DFT-HSE06 run on bixbyite indium sesquioxide [Ia-3, #206], point defect S_{O}, charge +1, spin 1/2, about C1 symmetry, nucleus: In with 5 O at 2.09 to 2.22 Å and 1 S at 2.81 Å, 2.81 Å from the atom with the most spin (remark: this charge is never the stable one) finished: ¹¹⁵In nuclear quadrupole coupling constant = -129 MHz, EFG asymmetry parameter η = 0.89, Voronoi atomic spin population ρ = 0.018 electrons, atomic s spin population ρ_s (PAW sphere) = -0.002 electrons, site-projected net spin of p character (PAW sphere) = 0.002 electrons, atomic d spin population ρ_d (PAW sphere) = 0.006 electrons